Within DFT-PBE, tetragonal Al₂InSc₃N₆ (P4mm, No. 99) (under biaxial strain of +1.6% in the (001) plane) is found to have a strain normal to the (001) plane of -1.216 %.

Within DFT-PBEsol, monoclinic FeOsSb₃As (Pm, No. 6) (+3% strain along [010], no Poisson relaxation) is found to have a density of states within about 0.2 eV of the Fermi level of 0.444 states/eV per atom, an energy relative to the unstrained cell of 11.34 meV/atom and a uniaxial stress, positive in tension of 5.834 GPa.